Calculated properties

PET-OMAD-S (machine-learned potential) run on Al2 As1 In1 P2 (Cm, no. 8) finished: bulk modulus B0 = 72 GPa